Computed values

PBEsol on HSE06 geometries gives C substituting for N next to a Si-on-N antisite defect (C_N–Si_N) in β-silicon nitride (charge -1, spin 1/2, on the N site with 3 Si at a mean 1.73 Å and the N site with 3 Si at a mean 1.73 Å, about C1 symmetry, nucleus: N with 3 Si at 1.71 to 1.75 Å, 1.75 Å from the atom with the most spin) (remark: this charge is never the stable one) a ¹⁴N Fermi contact hyperfine constant of 44.4 MHz, a ¹⁴N dipolar HFCC A_dip (A∥ = A_iso + 2A_dip) of 1.83 MHz, an e²Qq/h (¹⁴N) of -1.88 MHz and a Voronoi atomic spin population ρ of 0.052 electrons.
r2SCAN on HSE06 geometries gives Ti substituting for Al next to Zr substituting for Al (Ti_Al–Zr_Al) in wurtzite aluminum nitride (charge -1, spin 1/2, about Cs symmetry, nucleus: N with 3 Al at 1.87 to 1.89 Å, 1 Ti at 2.09 Å and 1 Zr at 2.59 Å, 2.59 Å from the atom with the most spin) (remark: the ground state is unsure; in a test radical the isotropic part was over 25% off the all-electron value) a ¹⁴N Fermi contact hyperfine constant of 1.18 MHz and a ¹⁴N dipolar HFCC A_dip (A∥ = A_iso + 2A_dip) of 1.87 MHz.
HSE predicts that Co on B's site in BN (F-43m) (charge -1, spin 3/2, about Td symmetry, nucleus: N with 4 B at 1.56 to 1.58 Å, 3.0 Å from the atom with the most spin, mean of 12 alike) has a ¹⁴N Fermi contact hyperfine constant of 0.33 MHz, a ¹⁴N dipolar HFCC A_dip (A∥ = A_iso + 2A_dip) of 0.20 MHz, an e²Qq/h (¹⁴N) of -0.18 MHz, an EFG asymmetry parameter η of 0.73, a Voronoi atomic spin population ρ of 0.005 electrons and an atomic p spin population ρp (PAW sphere) of 0.003 electrons.
DD-PBE0 on HSE06 geometries predicts that As substituting for N next to B substituting for Ga (As_N–B_Ga) in wurtzite gallium nitride (charge +1, spin 1/2, about Cs symmetry, nucleus: N with 4 Ga at 1.93 to 1.96 Å, 3.38 Å from the atom with the most spin, mean of 2 alike) has a ¹⁴N Fermi contact hyperfine constant of 3.88 MHz, a ¹⁴N dipolar HFCC A_dip (A∥ = A_iso + 2A_dip) of 1.96 MHz, an e²Qq/h (¹⁴N) of 0.37 MHz and a Voronoi atomic spin population ρ of 0.037 electrons.